| compound | symmetry | system | theory | remark | result |
|---|---|---|---|---|---|
| Ta-Pd compound TaPd3 | Pmmn | (001) surface plane, 14.5 Å thick film | HSE06 | - | work function 4.77 eV |
| In2Ga4PAs5 | P3m1 | germanium substitutional on indium (next to 1 As and 3 P), 1 in every 8 substituted | DSH | doubtful | net spin moment of the cell 0.000 μB; largest spin moment on one atom 0.000 μB |
| LiCrSe2 | R-3m | (11-20) surface, 11.0 Å film | HSE06 | doubtful: it includes the strain energy of another functional's geometry | surface energy 0.82 J/m² |
| WO3 (tungstia) | P-421m | palladium substitutional on tungsten, 1 in every 8 substituted | TASK | - | net spin moment of the cell 2 μB; largest spin moment on one atom 0.824 μB |
| LaYS2 (lanthanum yttrium sulfide) | R-3m | neutral vacancy on the lanthanum sublattice, vs. pure elements, 28 atoms/cell | MS0 | doubtful: it includes the strain energy of another functional's geometry | defect formation energy 1.38 eV |
| RuRhPt2Al4 | P4mm | (110) surface, 6.5 Å film | HSE06 | - | theoretical band gap 0.00 eV |
| Sn2Se3 (tin sesquiselenide) | R-3m | neutral vacancy on the tin sublattice, calculated in a cell of 35 atoms | r²SCAN+D3(BJ) | - | mean outward shift of the defect site's first shell of neighbours 0.011 Å; largest shift of a host atom 0.123 Å |
| BaRu2Ge2 (barium ruthenium germanide) | Fddd | neutral vacancy on the germanium sublattice, calculated in a cell of 30 atoms | r2SCAN | - | density of states within about 0.4 eV of the Fermi level 0.438 states/eV per atom |
| ZrFe2Sn | Fm-3m | - | r2SCAN | - | volume 14.9 Å³ per atom |
| Sr2RhPt3Si4 (strontium rhodium platinum silicide) | P-4m2 | neutral vacancy on the platinum sublattice (4-fold site), calculated in a cell of 30 atoms | PBEsol | - | density of states within about 0.4 eV of the Fermi level 0.479 states/eV per atom |
| Cs3RbCd2Sn2Te8 | P222 | - | r2SCAN | - | hole mass (harmonic mean over directions) 0.621 m_e; energy of mixing from Rb2CdSnTe4 and Cs2CdSnTe4 in the I-42m structure 1.912 meV/atom |
| Ti-Mo compound Ti2Mo3 | R-3m | vanadium substitutional on molybdenum (8-fold site), 1 in every 21 substituted | PBEsol | doubtful | net spin moment of the cell 0.927 μB |